DFT results

With PBEsol, we obtain for a (100) slab of BaCoSi2 (about 10 Å thick (on the ordered crystal's own axes), with Ca for the outermost Ba) a work function φ of 3.88 eV.
Calculations on a neutral aluminum-site vacancy (V_Al) (14-fold site) in MnCo2Al3 in P4/mmm, no. 123 (24-atom cell, from the pure elements) with PBEsol yield a formation energy E_f of 3.25 eV.